BSb, two-dimensional structure by HSE06 hybrid DFT => electron affinity χ 4.13 eV
HfZrS3Te, two-dimensional structure by r2SCAN meta-GGA => electron affinity χ 5.06 eV
trigonal In3AsSb2(11-20) surface [P3m1, no. 156], 6.8 Å thick by DFT (PBE) => electron affinity χ 4.28 eV
PbS2 [I4/mcm], (100) surface, 12.1 Å film by DFT (PBE) => electron affinity χ 4.28 eV
MgO, (110) film, about 14 Å thick, with Zn for the outermost Mg by DFT (PBE) => electron affinity χ 4.43 eV
antifluorite K2O(110) surface, 9.0 Å thick by DFT (PBEsol) => electron affinity χ 1.31 eV
stishovite (SiO2) [P42/mnm], (001) surface, 8.1 Å film by DFT (PBEsol) => electron affinity χ 4.27 eV; vs measured: SiO2 (amorphous): electron affinity = 0.9 eV (298 K)
WS2, neutral sulfur vacancy (VS) in a sheet, 36 atoms per supercell by revTPSS => electron affinity χ 4.40 eV
Bi2Sb2S3Te3, two-dimensional structure by PW91 => electron affinity χ 4.84 eV
InGaSe2 [P3m1], sheet, 2 layers by r2SCAN+D3(BJ) => electron affinity χ 4.50 eV
GaAlPSb, slab model of the (11-20) surface, ~8 Å thick, indexed on the ordered crystal's axes by r2SCAN meta-GGA => electron affinity χ 3.83 eV
4H-Ge(0001) surface [P6_3/mmc, no. 194], 19.7 Å layer with hydrogen surface passivation by DFT (PBEsol) => electron affinity χ 4.14 eV